Formula  Space group  System  Theory  Remark  Result
β-TaON  -  point defect S_N, in the growth that favours it most  r2SCAN with HSE06 band edges  further charges may be stable  defect formation energy ΔH_D,q (q = +1, E_F = E_V) 0.63 eV
Ti₄VMn₅  P4/mmm, No. 123  -  r²SCAN  -  Curie temperature 1430 K; mean-field transition temperature T_MF 2760 K; asymptotic Curie temperature -2230 K; magnon energy bandwidth 1010 meV; spin wave stiffness D 2070 meV Å²; exchange constant A 23 pJ/m